Q: What does r2SCAN+D3(BJ) give for Bi1 P1 S6 Sn1 (R3) (+3% biaxial strain parallel to (0001), zero out-of-plane strain)?
A: The mean nearest-neighbor separation is 2.371 Å, the minimum first-shell distance around S is 2.270 Å and the maximum distance from S to its first-shell neighbors is 2.287 Å.

Q: What does DFT-r2SCAN give for Ir3 Ru3 V2 (R$\bar{3}$m) (+5.4% [0001]/[11$\bar{2}$0] shear strain)?
A: The mean nearest-neighbor separation is 2.624 Å, the minimum first-shell distance around Ru is 2.624 Å and the maximum distance from Ru to its first-shell neighbors is 2.742 Å.

Q: What does DFT-HSE06 give for Au4B4TeSSe6 (P1) (on the lattice of Ag4B4TeSSe6)?
A: The mean nearest-neighbor separation is 2.152 Å.

Task: estimate the DFT-HSE06 result for strontium dioxide (SrO$_{2}$) (C2/c) (+1.5% [010]/[001] shear strain).
Answer: mean nearest-neighbor separation 1.832 Å, minimum first-shell distance around O 1.477 Å and maximum distance from O to its first-shell neighbors 1.478 Å

Q: What does DFT-HSE06 give for Ba1 Cd2 Rb2 S4 (C2/m) (cell parameters taken from Cs$_{2}$BaCd$_{2}$S$_{4}$)?
A: The mean nearest-neighbor separation is 2.817 Å and the avg. NN distance at the Rb site (14 neighbors) is 3.946 Å.

Q: What does DFT-r2SCAN give for FeSnSi2 (Cmcm) (on the lattice of FeAlSi2)?
A: The mean nearest-neighbor separation is 2.353 Å and the avg. NN distance at the Sn site (13 neighbors) is 2.741 Å.

Q: What does DFT-PBEsol give for Cr2 Nb1 O8 V1 (P2/m) (cell parameters taken from Ti$_{2}$NbVO$_{8}$)?
A: The mean nearest-neighbor separation is 1.946 Å and the avg. NN distance at the Cr site (6 neighbors) is 1.973 Å.

Q: What does DFT-PBEsol give for NpFe2Si2 (I4/mmm) (+4.5% biaxial strain in the (001) plane, other dimensions held)?
A: The mean nearest-neighbor separation is 2.464 Å, the minimum first-shell distance around Si is 2.308 Å and the maximum distance from Si to its first-shell neighbors is 2.488 Å.